Computed values

According to rev-vdW-DF2, the reaction Ti(CH2)(CH3)Cp2* → Ti(CH3)Cp2* + CH2* on Si-terminated TiSi(210) (axes b < c < a) (remark: this method puts whole depositions too far uphill) has an energy of reaction with all species adsorbed separately of -0.10 eV. At the r2SCAN+rVV10 level, the reaction Si-O + H2S → Si-SH + H-O of one molecule with one Si-O bond in amorphous SiOCN with 11% H (modelled as Si40O40N18C10H14) (at one 1.63 Å bond picked for a low transition state, with the attacked Si bonded to 4 O, and the leaving O to 2 Si at an angle of 156° to the bond) (remark: this method missed its lab check on reaction energies; the glass is a bond-switching model) shows a ΔE_rxn (vs. free molecule + empty glass, negative = favourable) of 0.19 eV.